Simulation summary

[r2SCAN meta-GGA] Mn6Co5Pt (Immm): cell volume per atom = 12.1 Å3/atom
[r2SCAN meta-GGA] Sr2FeO3 (Immm): cell volume per atom = 15.0 Å3/atom
[DFT-LDA] Li2BaSiSTeSe2 (Cm): cell volume per atom = 24.4 Å3/atom
[MACE-MPA-0 (machine-learned potential)] ScPtAgZn (F-43m): cell volume per atom = 17.0 Å3/atom